With r²SCAN-D4//ωB97X-D3(BJ), we obtain for cleavage of the ZrF–Cl bond in gas-phase ZrFCl (remark: not checked against measurements; a ground state's spin is unsure) a BDE at 0 K of 5.35 eV.
Calculations on an O atom (of a hydroxyl; neighbours Zn at 2.02 Å (which has 5 O), Zn at 2.08 Å (4 O), In at 2.39 Å (6 O); H at 0.979 Å; 0.98 Å from the defect) at interstitial H (charge +1; as a hydroxyl; nearest metals Zn at 2.4 Å, Zn at 2.5 Å, Zn at 2.5 Å, In at 2.7 Å and Ga at 2.9 Å) in amorphous InGaZnO4 with r²SCAN ΔSCF (remark: a learned potential made the glass; without the cell's charged background, about 0.2 eV higher per unit of positive charge) yield an O 1s core-level binding energy shift relative to the O average in the defect-free film of 1.15 eV.
Calculations on an In atom (with a share of the trapped electrons; neighbours O at 2.10, 2.33, 2.44 and 2.46 Å; nearest metal Zn at 2.66 Å; 3.22 Å from the defect) at interstitial H (charge -1; as a hydroxyl; nearest metals In at 2.5 Å, Zn at 2.5 Å, In at 2.9 Å, Zn at 3.0 Å and In at 3.2 Å) in amorphous phase of In-Ga-Zn-O with 2:2:1 cation stoichiometry with r2SCAN meta-GGA (remark: a learned potential made the glass; metals trap two of the electrons, and in HSE06 such forms are almost never as stable as charge +1; includes a lasting rearrangement of the glass) yield an additional s electron count in the atom's sphere compared with its defect-free value of 0.18.
With RPBE, we obtain for Ni at the Mo(001)/TiN(001) coincidence interface (one solute atom per 0.79 nm², matched at 8:9 surface cells, rotated by 45°, TiN strained by -0.7% and -0.7%) (remark: the same calculation in r2SCAN missed its lab check; an idealized interface, with no sites tried inside the TiN) a free-surface minus interface segregation energy per solute atom (Rice-Wang, negative = embrittling), with the solute on the Mo fracture surface of 1.02 eV.
With r²SCAN+rVV10, we obtain for Mg/Si co-substituted wurtzite Al$_{0.67}$Sc$_{0.33}$N with cation-site fractions of 4.17% Mg and 4.17% Si (stress-free, one quasi-random Al28Sc16Si2Mg2N48 cell) an average Z*$_{Born}$(Mg) for directions perpendicular to c of 1.85 e, a Z*$_{33}$(Mg), mean, with axis 3 along c of 1.93 e, an average Z*$_{Born}$(N) for directions perpendicular to c of -2.75 e and a Z*$_{33}$(N), mean, with axis 3 along c of -2.92 e.
With DFT (PBEsol), we obtain for polar orthorhombic (Pca21) Hf0.5Zr0.5O2 with Sn on 6.25% of the cation sites ((001) film at +2% biaxial strain, one quasi-random Hf15Zr15Sn2O64 cell, single domain, axis 1 the long one and 3 along the polarization as counted from fluorite) (remark: not checked against measurements) a C11 of 208 GPa, a C22 of 348 GPa, a C33 of 334 GPa, a C23 of 102 GPa, a C13 of 53 GPa and a C12 of 61 GPa.
With DLPNO-CCSD(T)/CBS//B3LYP-D4 plus ωB97M-V/SMD solvation, we obtain for Si-O bond cleavage in SiF$_{3}$-OB(OH)$_{2}$ (a borosilicate glass cluster model) by F⁻ in aqueous solution (3 further explicit waters, etchant at 1 mol/L, associative path) (remark: this method missed its lab check) a G$_{rel}$ of the reactant complex (RC) at 25 °C, with the infinitely separated reactants set to zero of 15.0 kJ mol⁻¹, a ΔG(INT1, adduct) at 25 °C relative to separated reactants of -35.4 kJ mol⁻¹, a ΔG‡(TS2) with respect to the separated reactants for Si–O bond formation at 25 °C of -16.0 kJ mol⁻¹, a Gibbs energy ΔG of the 2nd intermediate (addition complex) relative to the infinitely separated reactants at 25 °C of -26.3 kJ mol⁻¹, a relative free energy of TS3 (3 H transfers, 25 °C, isolated reactants = 0) of 15.8 kJ mol⁻¹ and a ΔG(separated reactants → adduct IM3) at 25 °C of -14.7 kJ mol⁻¹.
Calculations on the band of the antisymmetric C-F stretch of CF bonded to C and two F (mixed with the skeletal bend at C bonded to C and three F; the higher in wavenumber of 2 such; one mode per cell) at the reacting site after the step OH* + CF3COOH → O2CCF3* + H2O on OH-covered monoclinic HfO$_{2}$($\bar{1}$11) (2.3 terminal OH nm⁻², 2.3 bridging OH nm⁻²) (1.3 nm² cell) with rev-vdW-DF2 (remark: such values missed their lab check in r2SCAN+rVV10; the product may have lower forms) yield a harm. freq. of 1171 cm⁻¹.
Calculations on the Kr + Rh system (two neutral atoms in free space) (lowest electronic state found) with scalar-relativistic r²SCAN yield an energy of the next electron configuration found above the lowest at 0.35 Å separation of 0.25 eV, an energy of the next electron configuration found above the lowest at 0.45 Å separation of 0.93 eV, an energy of the next electron configuration found above the lowest at 1.1 Å separation of 0.18 eV, an energy of the next electron configuration found above the lowest at 1.2 Å separation of 0.48 eV, an energy of the next electron configuration found above the lowest at 1.3 Å separation of 0.79 eV and an energy of the next electron configuration found above the lowest at 1.4 Å separation of 0.81 eV.
With RPBE, we obtain for Ti-segregated Ru(0001)/TiN(001) coincidence interface (one solute atom per 1.01 nm², matched at 16:11 surface cells, rotated by 4.3°, TiN strained by 3.1% and -0.2%) (remark: not checked against measurements; an idealized interface, with no sites tried inside the TiN) a minimum segregation energy over all sites, relative to a substitutional site in bulk Ru (negative if bound) of -0.72 eV.
With r²SCAN + T-matrix and Boltzmann transport, we obtain for tantalum incorporated on the germanium sublattice ($\mathrm{Ta_{Ge}}$) in zinc-blende Ge$_{0.5}$Si$_{0.5}$ (ordered model, charge -1, 2 unpaired electrons, no free-carrier scattering, 1e20 defects/cm³) (remark: this method missed its lab check on dopants that give free carriers; leaves out scattering by the defect's spin or reorientation; the real, disordered material conducts heat much less well) a phonon thermal conductivity at 300 K with the defect's mass mismatch but unchanged force constants of 49.6 W/m·K and a lattice thermal conductivity at 300 K with defect scattering from force-constant changes only of 54.4 W/m·K.
With r2SCAN meta-GGA, we obtain for a Zn atom (bonded to 4 O; 3.64 Å from the defect) at an O vacancy holding two H (charge +2; as one H on metal and a hydroxyl; the missing O was bonded to 2 Ga and 1 Zn; nearest metals Ga at 1.7 Å, Ga at 2.1 Å, Zn at 2.2 Å, Zn at 3.3 Å and Zn at 3.5 Å) in amorphous Ga-Zn oxide (Ga:Zn = 1:1) (remark: such values missed their lab check; a learned potential made the glass) a zinc-67 quadrupolar coupling C_Q of 22.4 MHz and an asymmetry parameter η of the electric field gradient tensor of 0.67.
With ωB97M-V//ωB97X-D3(BJ), we obtain for the gas-phase dissociation HfCp2F⁻ → HfCpF⁻ + Cp (remark: not checked against measurements) a D(0 K) of 4.06 eV.
With HSE06 on r²SCAN geometries, we obtain for a Ga atom (bonded to 4 O at 1.83 to 1.85 Å) in amorphous In-Ga-Zn oxide (In:Ga:Zn = 1:1:2) (defect-free, quenched sample 3) (remark: such values missed their lab check; a learned potential made the glass) a nuclear quadrupole coupling constant C_Q of ⁷¹Ga of 6.5 MHz.
With r²SCAN-D4//ωB97X-D3(BJ), we obtain for the gas-phase dissociative electron attachment e⁻ + TiCl3(SMe) → TiCl3⁻ + SMe (remark: not checked against measurements) a thermodynamic threshold energy at 0 K of 1.07 eV.
With r2SCAN meta-GGA, we obtain for a W atom (bonded to 1 O at 2.17 Å and 8 W at 2.66 to 3.34 Å; in the electrode's outer plane that the polarization points towards) in a stack of orthorhombic Hf0.5Zr0.5O2 between W(001) electrodes (remark: one small model of the interface) a ground-state Bader charge of W of -0.01 e.
With dielectric-dependent range-separated hybrid r²SCAN, we obtain for N on S's site beside N on S's site across the layer in free-standing monolayer 2H-WS2 a q at E$_{F}$ = E$_{VBM}$ + E$_{g}$/2 of 0.00 e, a highest accessible stable charge state q of 0.00 e and a lowest stable charge state of -2 e.
Calculations on Si on Ga's site in zinc-blende GaAs [F-43m] with r2SCAN meta-GGA yield a Bader charge on Si for defect charge state q = +1 of 1.14 e.
With r2SCAN meta-GGA, we obtain for a substitutional boron atom paired with hydrogen at an interstitial site ($\mathrm{B_{C}}$–$\mathrm{H_{i}}$) in diamond (C) (charge 0, C1 but nearly Cs symmetry, local vibrational mode: the 3rd highest of 3) a harm. freq. of 1400 cm⁻¹ and a harmonic wavenumber ν̃ after ¹¹B → ¹⁰B isotope substitution of the defect boron atom of 1427 cm⁻¹.
Calculations on the band of the O-H stretch of OH bonded to two Al (one mode per cell) at the reacting site before the step O-H* + O-MoF5* → (O)2MoF4* + HF (earlier: MoF6 binds at O-H and loses F as HF) on hydroxylated α-Al2O3(0001), with 15.3 bridging OH per nm² (1.4 nm² cell) with r²SCAN+rVV10 yield a mean bond distance of the stretching bonds of 0.958 angstrom and a Cartesian harmonic force constant k coupling the two atoms along their bond of 50.9 eV/Å².
Calculations on a Si atom (in Cl2Si; bonded to 2 Cl, and to 2 Ru of the surface) of reacted SiHCl3 (split into Cl2Si (on Ru), H (on Ru) and Cl (on Al and Ru)) on clean (110)-oriented RuAl surface (coverage 1.00 per nm²) with PBEsol ΔSCF on r²SCAN+rVV10 geometries (remark: not checked against measurements; other products may be lower) yield a work-function-corrected Si 2p3/2 binding-energy shift (φ of the adsorbate-free surface added) relative to Si coordinated by H and 3 Cl in the free SiHCl$_{3}$ molecule of -4.25 eV.
Calculations on CH$_{3}$OH on Cp-precovered Ru(0001) (1.9 Cp/nm²) (1.59 nm² cell) with RPBE//rev-vdW-DF2 (remark: the same calculation in rev-vdW-DF2 missed its lab check on clean surfaces) yield an adsorption energy ΔE$_{ads}$ (exothermic negative) of 0.24 eV.
With rev-vdW-DF2//r²SCAN+rVV10, we obtain for the reaction Ru(PhEt)(Et-chd) → Ru(PhEt)* + Et-chd (Ru(PhEt)(Et-chd) = (1-ethyl-1,4-cyclohexadiene)(ethylbenzene)ruthenium) at a full inhibitor layer of trimethoxy(propyl)silane (bound by Si(nPr)(OMe)3 + H* → SiC5H13O2* + CH4O; 2.8 per nm²) on a-SiO$_{2}$ (4.1 OH/nm²) (1.45 nm² cell) (remark: not checked against measurements; from a constrained structure, not a true saddle; one patch of a glass that a learned potential made; the slab has a lower form) a TS energy relative to separated reactants of 5.71 eV and a TS energy on the inhibited surface relative to that on the uninhibited surface, each at its best site of 5.30 eV.
Calculations on orthorhombic ZrSi$_{2}$ [Cmcm] with r2SCAN meta-GGA yield an E$_{f}$ of -0.7 eV/atom. In the lab, it shows a formation enthalpy of -162 kJ/mol, or -0.559 eV/atom.
With rev-vdW-DF2, we obtain for the (111) orthorhombic Rh$_{2}$Si surface [Pnma] (outer planes as cut: Si/Si/Rh/Rh at depths of 0.0/0.2/0.3/0.5 Å, axes: 5.5 × 3.9 × 7.4 Å) (remark: not checked against measurements) a γ$_{surf}$ (at mid-range chemical potentials) of 2.3 J m-2, a γ$_{surf}$ (Si-poor limit) of 2.5 J m-2 and a γ$_{surf}$ (Si-rich limit) of 2.1 J m-2.
With ωB97M-V//ωB97X-D3(BJ), we obtain for gaseous BH2(OtBu) (name: (tert-butoxy)borane) an O 2p AO contribution to the ionized MO (vertical ionization) of 36 %, a H 1s AO contribution to the ionized MO (vertical ionization) of 28 %, a C 2p AO contribution to the ionized MO (vertical ionization) of 23 %, a B 2p AO contribution to the ionized MO (vertical ionization) of 7 % and an rms radius of the orbital vacated by ionization without geometry relaxation of 1.9 angstrom.
With scalar-relativistic PBE0, we obtain for the N + Au system (two neutral atoms in free space) (lowest electronic state found, head-on collision, by centre-of-mass energy) (remark: not checked against measurements) a minimum internuclear distance at a collision energy of 1 eV of 1.495 angstrom, a minimum internuclear distance at a collision energy of 3 eV of 1.422 angstrom, a minimum internuclear distance at a collision energy of 10 eV of 1.281 angstrom, a minimum internuclear distance at a collision energy of 30 eV of 1.103 angstrom, a minimum internuclear distance at a collision energy of 100 eV of 0.878 angstrom and a minimum internuclear distance at a collision energy of 300 eV of 0.678 angstrom.
With HSE06 on r²SCAN geometries, we obtain for an O atom (bonded to 3 Ga at 1.83 to 1.93 Å) in amorphous gallium-zinc oxide (5:1 Ga:Zn) (defect-free, quenched sample 1) (remark: such values missed their lab check; a learned potential made the glass) a ¹⁷O QCC (C_Q) of 7.09 MHz.
Calculations on the gas-phase reaction InH2F → InHF + H with a collision-limit estimate on ωB97M(2)//PBE0-D3(BJ) (remark: not checked against measurements) yield a log10 of the upper limit to the high-pressure-limit rate constant (s⁻¹) at 200 °C of -15.2, a log10 of the upper limit to the high-pressure-limit rate constant (s⁻¹) at 300 °C of -9.6 and a log10 of the upper limit to the high-pressure-limit rate constant (s⁻¹) at 400 °C of -5.7.
Calculations on the elementary step (CH₃)₂NNH₂* → N(CH₃)₂* + NH₂* on Ir(111) at an F precoverage of 9.7 nm⁻² (1.03 nm² cell) with r²SCAN+rVV10//rev-vdW-DF2 (remark: the same calculation in rev-vdW-DF2 missed its lab check on clean surfaces' barriers; the barrier may be too low, as DFT didn't follow the whole path; any barrier to entering the layer is left out) yield an E$_{TS}$ relative to the gas-phase reactant of -3.34 eV.
With transition-state theory with Eckart tunneling on CCSD(T)//ωB97X-D3(BJ), we obtain for the gas-phase addition MoOCl3 + SiH4 → Mo(SiH3)(OH)Cl3 (remark: not checked against measurements; may be far slower at low pressure; its basis overbinds saddles with such heavy atoms, so the barrier is probably too low) a log₁₀[k$_{∞}$(100 °C)/(cm³ molec⁻¹ s⁻¹)] of -35.2, a log₁₀[k$_{∞}$(200 °C)/(cm³ molec⁻¹ s⁻¹)] of -30.8, a log₁₀[k$_{∞}$(300 °C)/(cm³ molec⁻¹ s⁻¹)] of -27.9 and a log₁₀[k$_{∞}$(400 °C)/(cm³ molec⁻¹ s⁻¹)] of -25.7.
With r²SCAN+rVV10//rev-vdW-DF2, we obtain for the surface reaction Al(CH$_{3}$)$_{3}$* + TiBr$_{4}$* ⟶ Al(CH$_{3}$)$_{3}$Br* + TiBr$_{3}$* on the Al-terminated Al$_{3}$Ti(110) slab (remark: this method puts whole depositions too far uphill; may include the slab's own magnetism; the program warned about an electronic state) a reaction energy relative to isolated adsorbed species, without coadsorbate interactions of 0.60 eV.